Formula & Space group & Case & Theory & Result \\
\hline
Ag2PdO2 & Immm, no. 71 & at 4 GPa & WC & softest optical mode frequency at q = 0 (negative if unstable) 33.37 cm^-1 \\
NaAu4Sb2 & R-3m, no. 166 & on the lattice of NaPt4Sb2 & DFT-r2SCAN & mean nearest-neighbour (NN) spacing 2.743 Å; avg. 1NN shell distance (Au site) 2.864 Å \\